Simulation summary

Within ωB97X-D3(BJ), the gas-phase protolysis Ni(CH2CHCH2)Cp + CH3OH → Ni(CH3O)Cp + CH3CHCH2 is found to have a Ni-O distance (new bond in the first product) of 1.74 Å, a Ni-O Mayer bond order (new bond in the first product) of 0.97, a Hirshfeld charge on the Ni in the first product of 0.31 e, a H-C distance (new bond in the second product) of 1.10 Å and a H-C Mayer bond order (new bond in the second product) of 0.96. Within ωB97X-D3(BJ), the gas-phase protolysis Ni(CH2CHCH2)Cp + HCOOH → Ni(HCOO)Cp + CH3CHCH2 is found to have a Ni-O distance (new bond in the first product) of 2.05 Å, a Ni-O Mayer bond order (new bond in the first product) of 0.95, a Hirshfeld charge on the Ni in the first product of 0.33 e, a H-C distance (new bond in the second product) of 1.10 Å and a H-C Mayer bond order (new bond in the second product) of 0.96. Within ωB97X-D3(BJ), the gas-phase protolysis Ni(acac)2 + HCl → Ni(acac)Cl + Hacac (Hacac: acetylacetone (enol), acac: acetylacetonate) (remark: a ground state's spin is unsure) is found to have a Ni-O distance (reacting bond in the first reactant) of 1.93 Å, a Ni-O Mayer bond order (reacting bond in the first reactant) of 1.03 and a Hirshfeld charge on the Ni in the first reactant of 0.42 e. gaseous NiOI⁻ (triplet, anion of: iodooxonickel) was studied in ωB97X-D3(BJ), where its Ni-O distance equals 1.647 Å, its Ni-I distance equals 2.489 Å and its I-Ni-O angle equals 180 degrees. the gas-phase protolysis Ni(CH2CHCH2)Cp + HCOOH → Ni(CH2CHCH2)(HCOO) + CpH was studied in ωB97X-D3(BJ), where its Ni-O distance (new bond in the first product) equals 1.97 Å, its Ni-O Mayer bond order (new bond in the first product) equals 0.99, its Hirshfeld charge on the Ni in the first product equals 0.18 e, its H-C distance (new bond in the second product) equals 1.11 Å and its H-C Mayer bond order (new bond in the second product) equals 0.92. gaseous NiO⁻ (quartet, anion of: nickel monoxide) was studied in ωB97X-D3(BJ) (remark: a ground state's spin is unsure), where its Ni-O distance equals 1.657 Å. Within ωB97X-D3(BJ), gaseous Ni(O)H⁺ (triplet, rearranged, cation of: hydridooxonickel) is found to have a Ni-O distance of 1.692 Å, a Ni-H distance of 2.425 Å and a H-Ni-O angle of 18 degrees.